formula  symmetry  functional  remark  mixing energy relative to CaMgAg5 and CaMgAu5 in the I-4m2 structure [meV atom⁻¹]
tetragonal CaMgAgAu4  I-4m2, #119  rVV10  doubtful: it includes the strain energy of another functional's geometry  -47.80